DFT results

A Rh-for-Zn substitution (Rh_Zn) in ZnO (charge q = 0, 2S = 3, n_def = 1×10²⁰ cm⁻³) was studied in r²SCAN + T-matrix and Boltzmann transport (remark: this method missed its lab check; leaves out scattering by the defect's spin or reorientation; the longest shear waves are probably too slow), where its mean phonon-defect scattering rate (0.5 THz) equals 0.063 ns⁻¹ and its mean phonon-defect scattering rate (1 THz) equals 1.3 ns⁻¹.

Cr at a substitutional site (Cr_C) in cubic diamond (C) (charge state +1, 1 unpaired electron, free-carrier scattering neglected, defect concentration 1 × 10²⁰ cm⁻³) was studied in r²SCAN + T-matrix and Boltzmann transport (remark: this method missed its lab check on dopants that give free carriers; leaves out scattering by the defect's spin or reorientation; rough, as its electronic state depends on the k-points; sensitive to a small gap between the defect's levels), where its mean phonon-defect scattering rate (4 THz) equals 4.1 ns⁻¹, its mean phonon-defect scattering rate (6 THz) equals 560 ns⁻¹, its mean phonon-defect scattering rate (8 THz) equals 130 ns⁻¹, its mean phonon-defect scattering rate (12 THz) equals 130 ns⁻¹, its mean phonon-defect scattering rate (16 THz) equals 190 ns⁻¹ and its mean phonon-defect scattering rate (24 THz) equals 120 ns⁻¹.